Simulation summary

1. interstitial Rh in low-density vitreous SiO2, q = -1 e, Fermi level in mid-gap, arithmetic mean over the global-minimum sites of the cells: DD-PBE0 on r²SCAN geometries (remark: not checked against measurements; the glass is a bond-switching model) solution energy (atomic Rh reference) 2.32 eV
2. MoP [P-6m2], Ni on P's site, rich limits set by the pure elements or spontaneous vacancies, ignoring other compounds: optB86b-vdW on r²SCAN geometries (remark: not checked against measurements) solution energy of Ni under Mo-rich conditions, relative to bulk Ni 1.08 eV, solution energy of Ni under P-rich conditions, relative to bulk Ni 2.46 eV
3. added Ag atom in a-SiN:H (H content 20 at.%), charge 0 e, most stable site in each amorphous cell, cell-averaged: PBEsol on r²SCAN geometries (remark: not checked against measurements; the glass is a bond-switching model; the glass settled further in some cells) incorporation energy with respect to bulk Ag 2.17 eV, solution energy (atomic Ag reference) -0.92 eV
4. AlMo3 [Pm-3n], Au substitutional on Al: PBEsol on r²SCAN geometries (remark: not checked against measurements) heat of solution of gold (references: bulk Au and bulk Al) 1.50 eV
5. CoSi2 [Fm-3m], In on Co's site: r²SCAN (remark: not checked against measurements) heat of solution of indium (references: bulk In and bulk Co) 3.97 eV
6. Ti2CN [I4_1/amd], V_Ti–F complex, F in a Ti vacancy surrounded by 5 Ti and 1 C, C host atoms displaced from ideal sites, vacancy creation included, F supplied by HF decomposition to H2, removed Ti to pure Ti: r²SCAN (remark: not checked against measurements) solution energy without ZPE correction 5.54 eV, heat of solution with zero-point correction 5.48 eV
7. NbAl3 [I4/mmm], Ca on Nb's site: optB86b-vdW on r²SCAN geometries (remark: not checked against measurements) heat of solution of calcium (references: bulk Ca and bulk Nb) 2.20 eV
8. Au interstitial in a-TiB2, inserted into the largest voids, then relaxed, average over sites: PBEsol on r²SCAN geometries (remark: not checked against measurements; a learned potential made the glass; the glass settled further at some sites) incorporation energy with respect to bulk Au 0.64 eV
9. Al2Pt [Fm-3m], La substitutional on Pt, Δμi ≤ 0 and vacancy E_f ≥ 0 as the only bounds on the rich limits, no limits from other compounds: RPBE on r²SCAN geometries (remark: not checked against measurements) solution energy of La under Pt-rich conditions, relative to bulk La 3.50 eV, solution energy of La under Al-rich conditions, relative to bulk La 0.86 eV
10. Al3Ni2 [P-3m1], Ti substitutional on Ni: RPBE on r²SCAN geometries (remark: not checked against measurements) heat of solution of titanium (references: bulk Ti and bulk Ni) 2.75 eV
11. TaB2 [P6/mmm], Sb at an interstitial site: PBEsol on r²SCAN geometries (remark: not checked against measurements) heat of solution of Sb from bulk antimony 14.38 eV
12. WSi2 [I4/mmm], Y substitutional on W: r²SCAN (remark: not checked against measurements; may not be converged with the cell's size) heat of solution of yttrium (references: bulk Y and bulk W) 3.08 eV
13. IrSi [Pnma], Ar at an interstitial site, most stable site, Ar next to 4 Ir and 5 Si, host Si/Ir displaced off the lattice sites, Ar taken from Ar gas: RPBE on rescaled r²SCAN geometries (remark: not checked against measurements; the small cell strains the interstitial, raising its energy) solution energy without ZPE correction 8.05 eV, energy of dissolution (r2SCAN ZPVE included) 8.09 eV
14. Ni interstitial in a-Zr2Al2O7, q = -1 e, Fermi level in mid-gap, arithmetic mean over the global-minimum sites of the cells: PBEsol on r²SCAN geometries (remark: not checked against measurements; a learned potential made the glass; charge or spin leaves the guest in some cells) incorporation energy with respect to bulk Ni 3.74 eV, solution energy (atomic Ni reference) -1.72 eV
15. AlRu [Pm-3m], vanadium substitutional on Ru: r²SCAN (remark: not checked against measurements) heat of solution of vanadium (references: bulk V and bulk Ru) 0.62 eV
16. ZrC [Fm-3m], Ge substitutional on C: PBEsol on r²SCAN geometries (remark: not checked against measurements) solution energy of Ge relative to bulk Ge and diamond 2.50 eV